Computed values

Formula  Case  Functional  Remark  Result
α-cristobalite SiO2(101) slab with 4.9 single Si–OH groups per square nanometer of surface  reaction Ga-O-H* + LaCp3 → Ga-O-La(C5H5)2* + CpH (next cycle's ligand exchange; following O-H* + GaMe3 → O-GaMe2* + CH4 and then O-GaMe2* + H2O → O-GaMe(OH)* + CH4 and then O-GaMe(OH)* + H2O → O-Ga(OH)2* + CH4; the grafted Ga is bonded to one O and one OH of the surface), 1.63 nm² cell  transition-state theory on HSE06-D3(BJ)//r2SCAN+rVV10  r2SCAN+rVV10 missed its lab check on barriers; the products lie above the transition state; the reference surface relaxed to a lower form; the starting fragment isn't quite the equation's  log_10 k(100 °C) for barrier crossing by the adsorbed reactant (k in s⁻¹) 6.3; log_10 k(200 °C) for barrier crossing by the adsorbed reactant (k in s⁻¹) 7.6; log_10 k(300 °C) for barrier crossing by the adsorbed reactant (k in s⁻¹) 8.5; log_10 k(400 °C) for barrier crossing by the adsorbed reactant (k in s⁻¹) 9.1
β-Si3N4(10-10) (NH2: 4.5 nm⁻², NH: 4.5 nm⁻²)  etch step (*N)2Si(OH)2 + H2O(g) + H2O(g) → (*N)Si(OH)3 + *NH + H2O(g) (H2O breaking the Si-N back bond, with a second H2O as the proton's relay; once the site has reacted with 1 H2O), 1.32 nm² cell  transition-state theory on HSE06-D3(BJ)//r2SCAN+rVV10  r2SCAN+rVV10 missed its lab check on barriers  log10 of the forward rate constant (s⁻¹) at 25 °C, starting from the adsorbed reactant -33.4; log10 of the forward rate constant (s⁻¹) at 250 °C, starting from the adsorbed reactant -14.3; log10 of the forward rate constant (s⁻¹) at 600 °C, starting from the adsorbed reactant -4.2
Ge(111) with every top Ge atom bearing a single Br  etch step (*Ge)3GeBr + H2O(g) + H2O(g) → (*Ge)3Ge(OH) + HBr(g) + H2O(g) (H2O replacing Br, with a second H2O as the proton's relay), 1.25 nm² cell  transition-state theory on r2SCAN+rVV10  this method missed its lab check on barriers; a higher saddle may lie on the way  base-10 logarithm of the forward rate constant in s⁻¹ at 25 °C, with the adsorbed state as the initial state -11.1; base-10 logarithm of the forward rate constant in s⁻¹ at 250 °C, with the adsorbed state as the initial state -2.9; base-10 logarithm of the forward rate constant in s⁻¹ at 600 °C, with the adsorbed state as the initial state 1.4
otherwise clean silicon (001)-(2×1) surface  reaction Al(CH3)2* → AlCH3* + CH3* (decomposition of an adsorbed fragment; the group's CH3 moves to a surface Si atom that is three or more bonds from its site, and its Al atom bonds to a surface Si atom that is two bonds from its site) at the two atoms of one dimer (Si-Al(CH3)2 and Si-CH3), 2.36 nm² cell  transition-state theory on r2SCAN+rVV10  this method missed its lab check on barriers; a state with two lone dangling bonds may have a lower, spin-polarized form; the reference surface relaxed to a lower form  base-10 logarithm of the barrier-crossing rate constant in s⁻¹ at 400 °C 10.6; base-10 logarithm of the barrier-crossing rate constant in s⁻¹ at 600 °C 10.9; base-10 logarithm of the barrier-crossing rate constant in s⁻¹ at 800 °C 11.1; base-10 logarithm of the barrier-crossing rate constant in s⁻¹ at 1000 °C 11.3
amorphous HfO2 with 6.7 F per nm²  ligand transfer F* + GaCl3 → Cl* + GaFCl2, which hands Cl to a top Hf atom (originally bonded to 5 F and 1 O), 1.19 nm² cell  transition-state theory on HSE06-D3(BJ)//r2SCAN+rVV10  r2SCAN+rVV10 missed its lab check on barriers; a higher saddle may lie on the way; a lower path may exist; one patch of a glass that a learned potential made; the barrier may be largely the molecule's release from another site; the products lie above the transition state; the surface is metastable, as it has a lower form  base-10 logarithm of the forward rate constant in s⁻¹ at 150 °C, with the adsorbed state as the initial state 1.8; base-10 logarithm of the forward rate constant in s⁻¹ at 250 °C, with the adsorbed state as the initial state 3.8; base-10 logarithm of the forward rate constant in s⁻¹ at 350 °C, with the adsorbed state as the initial state 5.1
clean Ge(001)-2x1  reaction S (adatom) + Ge (top layer) → S (top layer) + Ge (adatom) (an adatom's exchange into the top layer), 2.56 nm² cell  transition-state theory on r2SCAN+rVV10  not checked against measurements  base-10 logarithm of the barrier-crossing rate constant in s⁻¹ at 300 °C 3.1; base-10 logarithm of the barrier-crossing rate constant in s⁻¹ at 400 °C 4.7; base-10 logarithm of the barrier-crossing rate constant in s⁻¹ at 500 °C 5.8
otherwise clean AlN(10-10) surface  reaction NH2* + H* → NH* + H2(g) (elimination from an adsorbed fragment; the group's H leaves with the other site's H) at two bonded surface atoms (Al-NH2 and N-H), 1.23 nm² cell  transition-state theory on r2SCAN+rVV10  not checked against measurements; a structure isn't fully relaxed; the surface rearranged as it relaxed  log10 k (s⁻¹) for barrier crossing from the initial state of the path, 1100 °C -5.6; log10 k (s⁻¹) for barrier crossing from the initial state of the path, 1350 °C -2.5; log10 k (s⁻¹) for barrier crossing from the initial state of the path, 1600 °C -0.3
clean Ge(001)-2x1  reaction AsH3(g) → AsH2* + H* (dissociative adsorption; AsH2 goes to the Ge atom and H to the P atom) at the two atoms of one dimer (bare Ge and bare P), 2.56 nm² cell  transition-state theory on HSE06-D3(BJ)//r2SCAN+rVV10  r2SCAN+rVV10 missed its lab check on barriers; its electronic state is in doubt; the adsorbed state is at another site  base-10 logarithm of the rate constant (s⁻¹) at 300 °C, with the adsorbed state as the initial state 4.8; base-10 logarithm of the rate constant (s⁻¹) at 400 °C, with the adsorbed state as the initial state 5.9; base-10 logarithm of the rate constant (s⁻¹) at 500 °C, with the adsorbed state as the initial state 6.8